{"compound": "Mo(110) (clean)", "system": "band of the symmetric Mo-N stretch of NH2 bonded to two Mo (one mode per cell) at the reacting site before the step NH2* → NH* + H* (earlier: NH2 is adsorbed alone), supercell cross-section 1.1 nm²", "method": "DFT-PBEsol", "remark": "not checked against measurements", "infrared intensity (per cell, field normal to the surface) [km/mol]": 0.5}
{"compound": "ScAl7N8", "space_group": "Cm", "system": "Ag on Al's site, an ordered alloy, on the 2a site with 4 N neighbours at a mean 1.91 Å", "method": "DD-RSH-CAM", "zero phonon line (electron capture at charge -1) [eV]": 3.31, "relaxation energy (electron capture at charge -1) [eV]": 0.57, "mean phonon energy (electron capture at charge -1) [meV]": 79, "lower bound on the Huang Rhys factor (electron capture at charge -1)": 7.2, "classical barrier to nonradiative capture (electron capture at charge -1) [eV]": 3.28, "emission peak if radiative (electron capture at charge -1) [eV]": 2.74}
{"compound": "polar orthorhombic hafnium(IV) oxide", "space_group": "Pca2_1", "system": "complex formed by a N dopant on an O site and a Sc dopant on a Hf site, lowest-energy configuration for each charge state", "method": "hybrid DFT (HSE06)", "remark": "its two charges lie on unlike sites or axes; not checked against measurements", "transition level above valence band (+2/+1) [eV]": 1.95, "pressure coefficient of the transition level's height above the valence band (+2/+1) [meV/GPa]": 5, "pressure coefficient of the transition level's depth below the conduction band (+2/+1) [meV/GPa]": 4}
{"compound": "zinc-blende GaAs", "space_group": "F-43m", "system": "interstitial Fe, charge +2, spin 2, about C3v symmetry, nucleus: As with 4 Ga at 2.43 to 2.46 Å, 4.7 Å from the atom with the most spin, mean of 3 alike", "method": "r²SCAN on HSE06 geometries", "remark": "the isotropic part lacks core polarization; in a test radical the isotropic part was over 25% off the all-electron value", "isotropic ⁷⁵As hyperfine coupling a [MHz]": 3.06, "axial ⁷⁵As hyperfine coupling b (A∥ = a + 2b) [MHz]": 0.77}